Computed values

compound; space group; system; method; remark; result
gaseous WHF; -; name: fluorohydridotungsten; ωB97M-V//ωB97X-D3(BJ); -; spin degeneracy of the electronic ground state 5
mono-H-terminated Si(100)-(2×1) (one H bonded to each dimer atom); -; etch step Br2(g) → Br (on its neighbour Si) + Br (on the site's own Si), with the surface's Si-Si parted (the first reaction of Br2 near the Si-Si back bond of (*Si)2(*SiH)SiH), in-plane supercell area: 1.18 nm2; ωB97M-V//r2SCAN+rVV10; "r2SCAN+rVV10 missed its lab check on barriers; another bond may react more easily"; "E(TS) − E(adsorbed state) 0.78 eV; transition state energy with respect to the separated reactants 0.57 eV; activation barrier in the reverse direction 3.32 eV; largest cumulative energy rise between any state and a later one on the reaction pathway 0.78 eV"
a-InGaZnO₄ at a low density of 5.53 g/cm³; -; "Zn atom (bonded to 4 O; 3.49 Å from the defect) at an O vacancy holding one H (charge +1; as H on metal; the missing O was bonded to 2 In, 1 Ga and 1 Zn; nearest metals Ga at 1.7 Å, Zn at 2.0 Å, In at 2.6 Å, In at 2.9 Å and Ga at 3.2 Å)"; r2SCAN; "such values missed their lab check; a learned potential made the glass"; "electric quadrupole interaction constant C_Q(⁶⁷Zn) 22.3 MHz; quadrupolar asymmetry parameter ηQ 0.86"
SiI adsorbed on Mo(110); -; -; optB88-vdW//rev-vdW-DF2; the same calculation in rev-vdW-DF2 missed its lab check; formation energy referenced to gas-phase SiH₄, HI and H₂ -2.45 eV
tetragonal BaTiO3; P4mm; Fe on Ti's site; r2SCAN; "the perfect host is probably unstable at 0 K; this charge state isn't settled"; "nearest-neighbour distance dNN of Fe (neighbour: O), charge +2 1.75 Å; off-centre displacement of the Fe atom at charge +2 0.02 Å"
α-PbO₂-type (TiO₂)_8 cell with Lu occupying 1 and Ta occupying 1 of the Ti positions; -; minimum-energy configuration among those examined, symmetry C2, at zero applied stress; r2SCAN+rVV10; "not checked against measurements; functionals give different forms of the α-PbO2-type cell; the α-PbO2-type cell's phonons weren't tested"; "mean bond distance around Ti 1.935 Å; effective number of nearest neighbors around Ti 5.4; mean bond distance around Ta 1.988 Å; effective number of nearest neighbors around Ta 5.6; mean bond distance around Lu 2.157 Å; effective number of nearest neighbors around Lu 5.8"
alpha-MoO₃; -; interstitial K; r2SCAN+rVV10; a lower state may be missing; "unpaired-spin count for q = +1 0.0; unpaired-spin count for q = 0 1"
Ru(0001) surface reaction step RuCl4(s) + BH2(s) → RuCl3(s) + BH2Cl(s), with (s) denoting an adsorbed surface species; -; -; rev-vdW-DF2; further bonds break past the saddle; "TS Ru···Cl distance (bond cleavage) 2.54 Å; d(Cl–B) at the transition state for the incipient bond 2.30 Å; modulus of the imaginary harmonic frequency of the transition structure on a rigid slab 92 cm-1; q_ads(TS), net Bader charge -1.37 e; ZPE difference between transition state and initial state -0.02 eV"
diffusion of the Al self-interstitial along the metastable form of the coincidence interface of IrAl(110) with O-terminated α-quartz SiO2(0001); -; 10:6 heterointerface supercell, azimuthal angle 0°, misfit strain of 1.4% and -0.6% accommodated in SiO₂; r2SCAN; "this method missed its lab check; an idealized interface; the clean interface may be only metastable"; "diffusion barrier along [001] 2.12 eV; diffusion barrier along [1-10] 2.03 eV; migration barrier along the easiest direction, referenced to bulk 1.44 eV; migration barrier in the easiest direction minus the bulk's, plus the segregation energy -9.40 eV"
amorphous oxide with a metal composition of In:Ga:Zn = 2:1:1; -; "O atom (bonded to 2 In and 1 Ga; 2.77 Å from the defect) at interstitial H (charge -1; as a hydroxyl; nearest metals Ga at 2.4 Å, Zn at 2.5 Å, In at 2.6 Å, Zn at 2.7 Å and Ga at 3.1 Å)"; r2SCAN; "not checked against measurements; a learned potential made the glass; metals trap two of the electrons, and in HSE06 such forms are almost never as stable as charge +1; includes a lasting rearrangement of the glass; without the cell's charged background, about 0.2 eV higher per unit of positive charge; with the core hole its sign may differ"; "initial-state contribution to the O 1s binding energy shift from the average over O atoms in the defect-free film 0.06 eV; initial-state oxygen 1s core-electron binding energy minus that of the same atom without the defect 0.10 eV"
the reaction IrO3* → IrO2* + O* on Ir(111); -; -; optB88-vdW//rev-vdW-DF2; the same calculation in rev-vdW-DF2 missed its lab check; reaction barrier measured from the adsorbed reactant 0.32 eV
gaseous GeH2(OMe2)⁺; -; doublet, cation of: (dimethyl ether)dihydridogermanium; ωB97X-D3(BJ); -; "germanium–hydrogen distance (centre to ligand) 1.534 Å; distance between Ge and O 1.930 Å; H–Ge–H angle 118 degrees; angle H-Ge-O 99 degrees"
gas-phase dissociative ionization e⁻ + Htriaz → CH3CHNNNHCH(CH3)2 + CH3⁺ + 2 e⁻; -; parent molecule: 1,3-diisopropyltriazene; ωB97M-V//ωB97X-D3(BJ); -; Eth (thermochemical, 0 K) 12.70 eV
3C-SiC (F-43m) with Al on 6.25% of the Si sites (3.0×10²¹ cm⁻³); -; periodic array of neutral dopants, at the undoped r2SCAN lattice, no spin-orbit coupling; TASK on r2SCAN geometries; not checked against measurements; penetration of the Fermi level into the valence band of the impurity-free host with as many holes in a uniform negative background 0.273 eV
gaseous HfOBr2; -; name: dibromooxohafnium; ωB97M-V without VV10//ωB97X-D3(BJ); -; dipole moment μ 2.59 D
Pt; Fm-3m; B step (close-packed, with a triangular microfacet) on the (111) surface, unreconstructed, one layer high, from the vicinal (775) surface with terraces 15.2 Å wide; LDA on rescaled PBEsol geometries; such dipoles came out smaller than the few measured ones; step dipole moment per repeat unit (positive when it reduces the work function) 0.171 D
gaseous HBr⁻; -; doublet, in loosely held pieces, anion of: hydrogen bromide; ωB97X-D3(BJ); the ion is at best metastable; "Br Hirshfeld charge -0.79 e; H Hirshfeld charge -0.21 e; integrated spin density on the Br atom (Hirshfeld partitioning) 0.28; integrated spin density on the H atom (Hirshfeld partitioning) 0.72"
monoclinic HfO₂; P2₁/c; Sn-Si pair (Sn_Hf–Si_Hf), in the q = 0 charge state; r2SCAN; -; "Bader charge on a single O atom at 1.0 Å from the defect centre -1.45 e; Bader charge on a single O atom at 1.7 Å from the defect centre -1.50 e; Bader charge on a single O atom at 2.4 Å from the defect centre -1.33 e; Bader charge on a single O atom at 2.5 Å from the defect centre -1.49 e; Bader charge on a single O atom at 2.7 Å from the defect centre -1.35 e; Bader charge on a single O atom at 2.8 Å from the defect centre -1.29 e"
low-cristobalite SiO₂(101) with 4.9 single silanol groups per square nanometre; -; reaction O-H* + SiH2I2 → O-SiH2I* + HI (first ligand exchange), 1.63 nm² simulation cell; transition-state theory on HSE06-D3(BJ)//r2SCAN+rVV10; r2SCAN+rVV10 missed its lab check on barriers; "base-10 logarithm of the per-site rate (s⁻¹, per free site) of barrier crossing from the gas at 1 Torr and 100 °C -1.8; base-10 logarithm of the per-site rate (s⁻¹, per free site) of barrier crossing from the gas at 1 Torr and 200 °C -1.5; base-10 logarithm of the per-site rate (s⁻¹, per free site) of barrier crossing from the gas at 1 Torr and 300 °C -1.3; base-10 logarithm of the per-site rate (s⁻¹, per free site) of barrier crossing from the gas at 1 Torr and 400 °C -1.1; lg(k/s⁻¹), adsorbed state → TS, at 100 °C 2.2; lg(k/s⁻¹), adsorbed state → TS, at 200 °C 4.2"
amorphous In-Zn oxide (In:Zn = 1:3); -; "Zn atom (neighbours O at 1.90, 1.99 and 2.05 Å; nearest metal Zn at 2.66 Å; 2.17 Å from the defect) with the most spin in its sphere at an O vacancy (charge +1; the missing O was bonded to 1 In and 3 Zn; nearest metals Zn at 2.0 Å, Zn at 2.2 Å, In at 2.4 Å, Zn at 2.8 Å and Zn at 3.4 Å)"; LAK on r2SCAN geometries; "not checked against measurements; a learned potential made the glass; it may ionize in a larger cell; the isotropic part lacks core polarization; this form is never the stable one in HSE06"; "isotropic value of the ⁶⁷Zn hyperfine A tensor 322 MHz; ⁶⁷Zn HFC tensor principal value of least magnitude 312 MHz; intermediate-magnitude ⁶⁷Zn A-tensor principal component 312 MHz; ⁶⁷Zn hyperfine tensor eigenvalue of greatest magnitude 341 MHz"
bare W(110); -; "tricarbonyl(cycloheptatriene)molybdenum adsorbed on a full inhibitor layer of acetylacetone (enol) (bound by Hacac → C5H7O2* + ½ H2; 2.7 per nm²), less one molecule per cell,, 1.48 nm² cell, gas at 10 Pa"; transition-state theory on optB88-vdW//r2SCAN+rVV10; "not checked against measurements; with estimated vibrations"; log10 θeq of the intact molecule at 250 °C, neglecting reactions 0.0
aqueous-phase Si–Ge bond scission in the SiGe cluster model Si(GeH₃)(OH)₂-GeH₃ by HF in the presence of HCl; -; 3 additional explicit water molecules, 1 M preassociated etchant, associative pathway; PBE0-D3(BJ)/SMD//B3LYP-D4; "this method missed its lab check; ωB97M-V's barriers for Ge and SiGe are far above those from measured etch rates"; "maximum Gibbs energy rise from the reactants or any minimum to a later transition state at 25 °C 75.0 kJ mol⁻¹; log10 k (Eyring, per bond, k in s⁻¹, 25 °C, 1 M preassociated etchant) -0.3"
V_O + 2 H near the m-HfO₂(001)/a-SiO₂ interface; -; 0.5 Å inside the m-HfO₂ layer, measured from interface 2; HSE06; "one site in one model; includes a wider rearrangement of the stack; the passivant doesn't stay bonded at the defect; a nearby site is lower; a lower state of another sort isn't counted; not checked against measurements"; binding energy (positive if bound) relative to 2 separate atoms of interstitial H 3.2 Å into the amorphous SiO2 (Fermi level at the VBM of monoclinic HfO2) -1.66 eV
dissociative electron capture by gaseous WH₂Cl₄ to give WHCl₄ + H⁻; -; -; ωB97M-V//ωB97X-D3(BJ); not checked against measurements; Eth (thermochemical, 0 K) 1.11 eV